Task: estimate the transition-state theory with Eckart tunneling on ωB97M-V//ωB97X-D3(BJ) result for the gas-phase abstraction pathway from VOCl3 + H to VOCl2 + HCl (remark: not checked against measurements; a lower saddle may exist).
Answer: log10 of the rate constant in cm³ molecule⁻¹ s⁻¹ (100 °C, high-pressure limit) -12.7, log10 of the rate constant in cm³ molecule⁻¹ s⁻¹ (200 °C, high-pressure limit) -12.1, log10 of the rate constant in cm³ molecule⁻¹ s⁻¹ (300 °C, high-pressure limit) -11.7 and log10 of the rate constant in cm³ molecule⁻¹ s⁻¹ (400 °C, high-pressure limit) -11.3

Q: What does ωB97M-V/C-PCM//B3LYP-D4 give for the reaction CH3C(O)OOH + [SiH2(BH3)(SiH2OH)]⁻ → CH3COOH + [SiH2(BH3)(OSiH2OH)]⁻ in aqueous solution (undissociated species, c = 1 mol/L, pure H2O as implicit solvent only) (remark: checked against only a few measurements)?
A: The Gibbs energy of reaction at 25 °C is -538.2 kJ/mol.

Task: estimate the rev-vdW-DF2 result for Rh(CH2CHCH2)2* → Rh(CH2CHCH2)(CH2CHCH)* + H* on Rh(111) (remark: this method missed its lab check).
Answer: activation barrier from the adsorbed reactant 0.34 eV

Task: estimate the HSE06 on r²SCAN+rVV10 geometries result for the polar o-phase of Hf0.5Zr0.5O2 (Pca2₁) ((111) film, 0% biaxial strain, Hf16Zr16O64 SQS cell, homogeneous polarization switching via Pbcm with O crossing the cation planes) (remark: not checked against measurements).
Answer: switching barrier 182.9 meV per formula unit

Task: estimate the r2SCAN result for Si3Ge (P-4m2) with Al on 2.08% of the Ge sites (2.5×10²⁰ cm⁻³) (ordered alloy, periodic array of neutral dopants, at the undoped r2SCAN lattice, no spin-orbit coupling) (remark: not checked against measurements).
Answer: dopant scattering potential for holes (rms matrix element times cell volume, between states 0.40 Å⁻¹ apart and 0.08 eV from the band edge) 200 eV Å³

Q: What does HSE06 on r²SCAN geometries give for a single interstitial Li atom in a-TiO2 (net charge +1, mean of the cells) (remark: not checked against measurements; a learned potential made the glass)?
A: The barrier to migrate 10 Å from its lowest site is 1.28 eV.

Q: What does PBEsol give for V_N in a TiN(001)/m-HfO2(010)/TiN(001) stack (electrode plane in contact with the oxide, interface 1, first shell of 5 Ti, defect coverage 9.4×10¹³ cm⁻²) (remark: one site in one model; only its sign was checked against measurements)?
A: The shift of the electron barrier (positive if the effective work function rises) is -0.06 eV.

Task: estimate the HSE06-D3(BJ)//r²SCAN+rVV10 result for the etch reaction LaCl3(s) + 2 pyridine(g) → LaCl3(py)2(g) (py = pyridine) of LaCl3 in its bulk form [P63/m] (remark: only r2SCAN+rVV10 has a lab check's verdict).
Answer: overall reaction energy per atom removed 1.14 eV

Q: What does TASK on r²SCAN geometries give for germanium (space group Fd-3m) substitutionally doped with bismuth to 3.4×10²⁰ atoms/cm³ (0.781 atomic percent) (periodic arrangement of neutral dopant atoms, undoped bulk r2SCAN cell dimensions, without spin-orbit coupling, E_CBM evaluated at L) (remark: the same calculation in HSE06 missed its lab check; the band edge that is followed isn't the host's outermost in this method)?
A: The calculated change in the band gap on doping (between the host-like band edges) is -0.034 eV.

Q: What does TASK give for O-on-As defect near the interface of Al2O3 on an As-terminated In0.5Ga0.5As(001) substrate (d = 4.4 Å into In0.5Ga0.5As, interface 1: upper As-term. In0.5Ga0.5As(001)/Al2O3) (remark: one site in one model; a metastable level in HSE06; the same calculation in HSE06 missed its lab check)?
A: The transition level above valence band of In0.5Ga0.5As (+1/0) is 0.65 eV.

Task: estimate the r²SCAN+rVV10 result for Ga-doped wurtzite Al0.83Sc0.17N with Ga on 16.7% of cation sites (fully relaxed, single Al32Sc8Ga8N48 SQS, single domain).
Answer: clamped-ion piezoelectric constant e33 -0.58 C/m², internal-strain part of the piezoelectric constant e33 2.35 C/m² and clamped-ion elastic constant C33 417 GPa

Q: What does optB86b-vdW on r²SCAN geometries give for vacancy-assisted Fe migration in Ir [Fm-3m, cubic] (Ir-site substitutional–vacancy pair, vacancy also on the Ir site)?
A: The magnetic moment of Fe (in the lowest state) is 2.35 μB.

Q: What does r2SCAN give for an O atom (bonded to 1 In, 1 Ga and 1 Zn; 2.73 Å from the defect) at an O vacancy (charge +2; the missing O was bonded to 1 In, 1 Ga and 2 Zn; nearest metals Zn at 1.8 Å, Zn at 1.8 Å, Ga at 2.7 Å, In at 3.0 Å and Zn at 3.0 Å) in a-InGaZnO4 (cooling rate 3 K/ps) (remark: such values missed their lab check; a learned potential made the glass; includes a lasting rearrangement of the glass; the sign means little, as η is near 1)?
A: The quadrupole coupling C_Q of ¹⁷O is -4.74 MHz and the field-gradient asymmetry η is 0.91.

Q: What does r²SCAN on r²SCAN+rVV10 geometries give for a surface Si atom (bonded to 3 Si, and to Al of the adsorbate; 0.3 Å below the adsorbate-free surface's top heavy atom) beside reacted AlMeCl2 (split into AlCl2 (on Si) and CH3 (on Si)) on bare Si(100), with buckled dimers (p(2×2)) (coverage 0.85 per nm²) (remark: other products may be lower)?
A: The Bader charge of Si (ground state) is -0.52 e and the Bader charge of Si (with the core hole, counting its charge) is -1.58 e.

Q: What does PBEsol on r²SCAN geometries give for a single interstitial Al atom in a-Ni55W45 (largest interstitial voids as initial sites, relaxed, arithmetic mean over sites) (remark: the same calculation in r2SCAN missed its lab check; a learned potential made the glass; other atoms move most in some hops; single hops understate the barrier to diffusion)?
A: The barrier of the easiest single hop is 2.24 eV.

Task: estimate the r²SCAN on r²SCAN+rVV10 geometries result for a surface Co atom (bonded to H and 9 Co, and to S of the adsorbate; 0.2 Å above the adsorbate-free surface's top heavy atom) beside reacted MeSH (split into CH3S (on Co) and H (on Co)) on pristine Co(0001) (θ = 1.19 nm⁻²) (remark: other products may be lower).
Answer: Bader charge of Co (ground state) 0.17 e, Bader charge of Co (with the core hole, counting its charge) 0.04 e, local spin moment of Co (ground state) 1.67 μB and local spin moment of Co (with the core hole) 0.34 μB

Task: estimate the r2SCAN result for 3C-SiC (space group F-43m) with 1.56% of the Si atoms replaced by Al (7.6×10²⁰ cm⁻³) (periodic dopants in the neutral charge state, lattice vectors of the r2SCAN-relaxed undoped host) (remark: not checked against measurements).
Answer: mean linear lattice strain if the cell were freed 0.089 %, linear lattice strain per dopant density 1.18 Å³ and calculated change in the band gap from the dopants' lattice strain alone 0.002 eV

Task: estimate the transition-state theory on CCSD(T)//PBE0-D3(BJ) result for the gas-phase reaction In(OiPr)3 + H2S → In(OiPr)2(SH) + iPrOH (remark: not checked against measurements; the reactants first form a complex; the barrier from the reactants' complex may be much higher).
Answer: log10 of the rate per molecule in s⁻¹ under 100 Pa of the co-reactant (200 °C) 6.3, log10 of the rate per molecule in s⁻¹ under 100 Pa of the co-reactant (300 °C) 5.6 and log10 of the rate per molecule in s⁻¹ under 100 Pa of the co-reactant (400 °C) 5.1

Q: What does HSE06 give for Cu4BaAs2 [R-3m, rhombohedral] (geometry optimized at the r²SCAN level)?
A: The ballistic conductance per area (across the (0001) plane) is 0.134 ×10¹⁵ S/m², the ballistic conductance per area (across the (10-10) plane) is 0.176 ×10¹⁵ S/m², the ballistic conductance per area (across the (11-20) plane) is 0.175 ×10¹⁵ S/m² and the ballistic conductance per area (across the (10-11) plane) is 0.177 ×10¹⁵ S/m².

Q: What does r2SCAN give for SiGe (F-43m) with Tl on 3.12% of the Ge sites (7.3×10²⁰ cm⁻³) (ordered alloy, periodic array of neutral dopants, at the undoped r2SCAN lattice, no spin-orbit coupling) (remark: the same calculation in HSE06 missed its lab check)?
A: The calculated change in the band gap (undoped host with as many holes in jellium) is 0.016 eV, the optical effective mass (undoped host with as many holes in jellium) is 0.318 m_e and the unscreened plasma energy (undoped host with as many holes in jellium) is 1.78 eV.

Task: estimate the RPBE//rev-vdW-DF2 result for the (001) Ni2Si surface [Pnma, orthorhombic] (outer planes as cut: Ni/Si/Ni/Ni at depths of 0.0/0.4/1.0/1.7 Å, axes: 5.0 × 3.7 × 7.0 Å) (remark: not checked against measurements).
Answer: work function 4.4 eV
Experiment gives Ni2Si (Pnma) a work function of 4.94 eV.

Q: What does HSE06 on r²SCAN geometries give for a Ga atom (bonded to 4 O; 3.95 Å from the defect) at interstitial H (charge +1; as a hydroxyl; nearest metals Ga at 2.4 Å, Zn at 2.5 Å, Ga at 2.9 Å, In at 3.0 Å and In at 3.0 Å) in non-crystalline In–Ga–Zn oxide with [In]:[Ga]:[Zn] = 1:3:2 (remark: such values missed their lab check; a learned potential made the glass)?
A: The quadrupole coupling C_Q of ⁷¹Ga is 18.8 MHz.

Q: What does r²SCAN on r²SCAN+rVV10 geometries give for a surface Ru atom (bonded to 2 H and 9 Ru; level with the adsorbate-free surface's top heavy atom; one of 2 alike) beside reacted hexafluorobutadiene (turned into C4HF6 (with H from the slab, on Ru)) on Ru(0001)-(1×1)-H with H in all fcc hollows (θ = 0.99 nm⁻²) (remark: other products may be lower)?
A: The Bader charge of Ru (ground state) is 0.13 e, the Bader charge of Ru (with the core hole, counting its charge) is -0.18 e and the range of the initial-state Ru 3d5/2 shifts over the like atoms (highest less lowest) is 0.05 eV.

Q: What does HSE06-D3//r²SCAN+rVV10 give for CF2 adsorbed on hydroxylated monoclinic HfO2(-111), with 2.3 terminal OH, 2.3 bridging OH and 2.3 H2O per nm² (coverage 0.76 per nm², intact) (remark: not checked against measurements; at best metastable, as a reacted form is lower in r2SCAN+rVV10; a bond of the surface opens)?
A: The adsorption energy (negative if bound) is -1.46 eV.

Task: estimate the PBE0-D3(BJ)//ωB97X-D3(BJ) result for the gas-phase dissociative ionization e⁻ + Si(NH2)2 → Si(NH2) + NH2⁺ + 2 e⁻ (remark: not checked against measurements).
Answer: thermochemical threshold energy at 0 K 15.23 eV

Q: What does harmonic transition-state theory on optB88-vdW//rev-vdW-DF2 give for Ru(C2H4)Cl(CO)3* → RuCl(CO)3* + C2H4* on Al-terminated RuAl(100) (remark: the same calculation in rev-vdW-DF2 missed its lab check on barriers; further bonds break past the saddle)?
A: The log10 of the forward rate constant in s⁻¹ (200 °C) is 7.0, the log10 of the forward rate constant in s⁻¹ (300 °C) is 8.3, the log10 of the forward rate constant in s⁻¹ (400 °C) is 9.2 and the log10 of the backward rate constant in s⁻¹ (300 °C, per site at unit coverages) is 1.7.

Task: estimate the HSE06 on r²SCAN geometries result for an O atom (bonded to 1 In and 3 Zn; 3.05 Å from the defect) at interstitial H (charge +1; as a hydroxyl; nearest metals Zn at 2.5 Å, Zn at 2.5 Å, In at 2.7 Å, In at 2.9 Å and Zn at 3.1 Å) in amorphous indium zinc oxide with an atomic In:Zn ratio of 1:2 (remark: such values missed their lab check; a learned potential made the glass; includes a lasting rearrangement of the glass).
Answer: quadrupole coupling C_Q of ¹⁷O -2.62 MHz

Q: What does PBE0-D3(BJ)//ωB97X-D3(BJ) give for Ni–H bond scission on electron attachment to gas-phase NiH giving Ni⁻ and neutral H (remark: not checked against measurements; the double hybrid and the other functionals disagree)?
A: The thermochemical threshold energy at 0 K is 1.68 eV.

Q: What does PBE0-D3(BJ) give for gaseous ReF2?
A: The dipole moment is 0.00 D, the HOMO energy is -7.11 eV, the calculated HOMO-LUMO gap is 3.63 eV, the zero-point energy is 9.0 kJ/mol, the standard entropy at 298 K is 284 J/(mol K) and the harmonic wavenumber of the strongest infrared band is 624 cm-1.

Task: estimate the transition-state theory on r²SCAN+rVV10 result for RuO4 adsorbed on a full inhibitor layer of 1,3-dimethylimidazol-2-ylidene (bound by IMe + H* → C5H9N2*; 0.7 per nm²) on methylated a-SiO2 (SiOCH model) with 2.8 Si-CH3 and 1.4 OH per nm² (lateral cell area: 1.45 nm²) (remark: not checked against measurements; one patch of a glass that a learned potential made; the slab may have a lower form; with estimated vibrations).
Answer: Arrhenius activation energy of molecular desorption (250 °C) 0.38 eV, log10 of the prefactor of molecular desorption in s⁻¹ (250 °C) 15.4, log10 of the rate constant of molecular desorption in s⁻¹ (150 °C) 10.9, log10 of the rate constant of molecular desorption in s⁻¹ (250 °C) 11.8 and log10 of the rate constant of molecular desorption in s⁻¹ (350 °C) 12.3

Q: What does PBEsol give for Pca2₁ Hf0.5Zr0.5O2 with Sc on 12.5% and Nb on 12.5% of the cation sites (zero stress, single Hf12Zr12Sc4Nb4O64 SQS, homogeneous polarization switching via the tetragonal phase) (remark: the same calculation in r2SCAN+rVV10 missed its lab check; real films switch at far lower fields)?
A: The intrinsic coercive field from the path's steepest slope (forward) is 12.3 MV/cm and the intrinsic coercive field from the path's steepest slope (backward) is 13.2 MV/cm.

Task: estimate the rev-vdW-DF2//r²SCAN+rVV10 result for the etch step *MoF4 + *F → MoF5(g) (the Mo is an adatom, and takes F from the terrace) on Mo(110) with 8.0 F per nm² on its terrace (1.12 nm² cell) (remark: not checked against measurements; its electronic state is in doubt; the open-shell product is less sure).
Answer: reaction energy (to the separated products) 3.79 eV